- GeNCl (space group Pca21, no. 29): rev-vdW-DF2 density 3.40 g/cm³, energy above competing phases 8 meV/atom
- 2H-BaCoO3: r²SCAN, from the Fermi surface mean plasma frequency 1.61 eV
- K2BaMnRu2O9 (space group R-3m, no. 166): r²SCAN+U theoretical band gap 1.3 eV
- Pt3Ga3Ge4 (space group Im-3m), no spin: r²SCAN+rVV10 density 10.63 g/cm³, cohesive energy 4.72 eV/atom, states at Fermi level 0.24 per eV per atom
- Na2ZrWN4 (space group I-4): derived from G0W0 with the Bethe-Salpeter equation (from r²SCAN) theoretical mismatch between the optical gap and 3.9 eV 0.51 eV
- Y2Co3Ni (space group C2/c, no. 15): r2SCAN formation energy -0.2 eV per atom
- MgH2SO4F2 (space group P21/c, no. 14): r2SCAN electronic permittivity by r2SCAN 2.03
- NaMn2HO2 (space group Imm2, no. 44): r2SCAN density 3.52 g/cm³, energy above competing phases 46 meV/atom, cohesive energy 3.95 eV/atom
- V2F7 (space group P2/c, no. 13): r²SCAN+D4 volume 13 Å³ per atom
- RbLiMnO3 (space group P-1, no. 2): r²SCAN+U magnetic moment 0.0 μB per atom
- CuFe2S3Br (space group Cm): r2SCAN magnetic moment 0.0 μB per atom
- UCo (space group Pmma, no. 51): r2SCAN bulk modulus 123 GPa